formula  system  theory  net rise of the MoF over the first 15.51 fs [Å]  net rise of the MoF over the first 32.62 fs [Å]  net rise of the MoF over the first 51.42 fs [Å]  net rise of the MoF over the first 73.06 fs [Å]  net rise of the MoF over the first 102.48 fs [Å]  net rise of the MoF over the first 134.8 fs [Å]
initially clean Mo(100) with 7.6 F atoms added per nm²  recoil ejection of MoF from the surface, outward normal recoil on the MoF moiety as a whole, bridging ligands shared with neighbours included, surface coordination 8 Mo-Mo/1 F-Mo, Mo 1.60 Å down from the highest atom, 0.79 nm² surface cell, 0 K, 7.767 eV, one trajectory  r2SCAN molecular dynamics  0.54  1.05  1.53  2.01  2.55  3.04